{"compound": "Cl on O's site in amorphous In-Ga oxide (In:Ga = 1:5)", "system": "at an O site originally bonded to Ga at 1.87 Å, Ga at 1.91 Å, Ga at 1.92 Å", "method": "HSE06 hybrid DFT", "remark": "a learned potential made the glass; not checked against measurements; one site in one model", "O vacancy filling energy relative to ½Cl2 (q = 0 empty, q = +1 filled, EF at the CBM, negative if exothermic) [eV]": -1.44, "O vacancy filling energy relative to ½Cl2 (q = +2 empty, q = +1 filled, EF at the CBM, negative if exothermic) [eV]": -1.14}
{"compound": "interstitial H near the interface of SiO2 on Si(001) (model 3)", "system": "8.3 Å into the Si from interface 1, bonded to 2 Si at charge +1, bonded to 1 Si at charge -1", "method": "HSE06 hybrid DFT", "remark": "one site in one model; this method missed its lab check", "effective Hubbard correlation energy U of the defect at charge 0 [eV]": -0.21}
{"compound": "TaAl3", "space_group": "I4/mmm", "system": "cleavage on the (100) plane, D022 structure, cut between atomic planes 1.92 Å apart, with Ta and Al outermost on both sides", "method": "r2SCAN meta-GGA", "normal traction Tn at rigid opening δ = 0.15 Å [GPa]": 14.7, "normal traction Tn at rigid opening δ = 0.3 Å [GPa]": 24.5, "normal traction Tn at rigid opening δ = 0.45 Å [GPa]": 30.0, "normal traction Tn at rigid opening δ = 0.6 Å [GPa]": 32.0, "normal traction Tn at rigid opening δ = 0.65 Å [GPa]": 32.1, "normal traction Tn at rigid opening δ = 0.8 Å [GPa]": 31.1}
{"compound": "wurtzite GaN", "space_group": "P63mc", "system": "nitrogen–nitrogen complex (N_i–N_i), charge +2, Cs symmetry, atom: the other of the defect's two N, with 2 N and 1 Ga as neighbours", "method": "r2SCAN meta-GGA", "remark": "the defect has a further local mode, which wasn't calculated", "largest eigenvalue of the on-site force-constant matrix (all other atoms held fixed) [eV/Å²]": 68.8, "on-site force constant along the intermediate principal axis (all other atoms fixed) [eV/Å²]": 51.2, "on-site IFC (softest axis, other atoms fixed) [eV/Å²]": 8.75}
{"compound": "c-Si", "system": "substitutional nickel, M_tot = 1 μ_B at q = -1, M_tot = 2 μ_B at q = -2", "method": "HISS", "remark": "the spin is unsure", "generalized coordinate change ΔQ, charge states -1/-2 [amu^½ Å]": 1.73, "largest atom displacement on changing charge state, -1/-2 [angstrom]": 0.10}
{"compound": "α-cristobalite SiO2(101) with 4.9 single silanols per nm²", "system": "reaction O-HfBr3* + H2O + H2O → O-HfBr2(OH)* + HBr + H2O (co-reactant's ligand exchange; following O-H* + HfBr4 → O-HfBr3* + HBr; the grafted Hf is bonded to one O and one OH of the surface), 1.63 nm² cell", "method": "r²SCAN+rVV10", "length of the newly formed Hf-O bond in the product [angstrom]": 1.98}
{"compound": "gaseous SeCl", "system": "name: selenium monochloride", "method": "CCSD(T)//ωB97X-D3(BJ)", "adiabatic electron affinity [eV]": 2.44}
{"compound": "wurtzite GaN alloyed with Sr and Hf at 25% and 25% of the cation sites, respectively", "system": "zero pressure, one Ga24Sr12Hf12N48 SQS", "method": "DFT-LDA", "remark": "not checked against measurements", "piezoelectrically stiffened longitudinal sound velocity along the c axis [km/s]": 5.07}
{"compound": "isolated Li⁰–As⁰ atom pair", "system": "pair energy minus the sum of the isolated-atom energies, lowest state found", "method": "scalar-relativistic LDA", "remark": "not checked against measurements", "V(r = 1.4 Å) [eV]": 4.098, "V(r = 1.5 Å) [eV]": 2.604, "V(r = 1.6 Å) [eV]": 1.188, "V(r = 1.8 Å) [eV]": -0.482, "V(r = 2 Å) [eV]": -1.535}
{"compound": "F_O defect in amorphous In2O3", "system": "oxygen position formerly bound to four indium atoms at 2.06, 2.13, 2.21 and 2.44 Å, Fermi level at the bottom of the conduction band, relative to half a molecule each of F2 and O2", "method": "HSE06 (relaxed in HSE06)", "remark": "a learned potential made the glass; not checked against measurements; one site in one model", "defect formation energy, q = +1 [eV]": -1.24}
{"compound": "gaseous MgCl(NHMe)", "system": "name: chloro(methylamido)magnesium", "method": "CCSD(T)//ωB97X-D3(BJ)", "remark": "not checked against measurements", "vertical ionisation energy (VIE) [eV]": 8.46, "adiabatic IP [eV]": 8.16, "electron affinity (vertical) [eV]": 0.14, "adiabatic electron affinity [eV]": 0.68, "vertical detachment energy (VDE) of the anion [eV]": 1.38}
{"compound": "a-InGaZnO4 (cooling rate 270 K/ps)", "system": "Ga atom (bonded to 4 O at 1.81 to 1.86 Å), quenched sample no. 8, free of defects", "method": "r2SCAN meta-GGA", "remark": "such values missed their lab check; a learned potential made the glass", "C_Q (e²qQ/h) of ⁷¹Ga [MHz]": -13.2, "electric field gradient asymmetry parameter": 0.78}
{"compound": "Rh/Rh(111), single adatom at a B-type step with alternating Rh and Mg edge atoms", "method": "transition-state theory on r²SCAN+rVV10 with PBEsol's prefactor", "remark": "this method missed its lab check on barriers; the adatom is metastable, as it's lower once it enters or rearranges the surface; the slab's magnetism may be an artefact; the added element's arrangement is assumed", "terrace diffusion hop rate per path at 25 °C [s⁻¹]": 3.9e+08, "terrace diffusion hop rate per path at 100 °C [s⁻¹]": 2.2e+09, "terrace diffusion hop rate per path at 250 °C [s⁻¹]": 1.6e+10, "terrace diffusion hop rate per path at 400 °C [s⁻¹]": 4.7e+10}
{"compound": "wurtzite GaN with substitutional Mg (4.17% of cations) and substitutional O (4.17% of anions)", "system": "zero pressure, one Ga46Mg2N46O2 SQS", "method": "HSE06 hybrid DFT", "remark": "this method missed its lab check", "calculated band-gap energy (counting any defect levels) [eV]": 3.15}
{"compound": "vacancy of Ba paired with a vacancy of O at the 180° domain wall on (100) in tetragonal BaTiO3", "system": "epitaxially strained to SrTiO3 along a and b, q = 0, defect sites (0, 0, 0) and (-0.5, -0.5, 0) in the nonpolar reference cell, 1 complex per 65 Å² of DW, DW constrained to migrate as a flat plane", "method": "HSE06 on r²SCAN+rVV10 geometries", "remark": "not checked against measurements; may not be converged with the cell's length", "domain-wall motion barrier without the defect, for the same wall area [eV]": 0.413}
{"compound": "SiCl3CH3 adsorbed on Si-terminated Mo5Si3(110)", "method": "rev-vdW-DF2", "remark": "this method missed its lab check on binding energies", "harmonic Gibbs free energy of adsorption at 10 Pa and 200 °C [eV]": 0.79, "harmonic Gibbs free energy of adsorption at 10 Pa and 300 °C [eV]": 1.03, "harmonic Gibbs free energy of adsorption at 10 Pa and 400 °C [eV]": 1.26}